Computed values

- BaPt [P6$_3$/mmc]: DFT-r2SCAN total magnetic moment per atom 0.00 μ_B/atom
- wurtzite-derived Mg$_2$SbN$_3$: r2SCAN+rVV10 crystal density 4.39 g/cc, E$_{hull}$ (compound itself excluded from the hull) 29 meV atom⁻¹, cohesive energy E$_c$ 4.02 eV per atom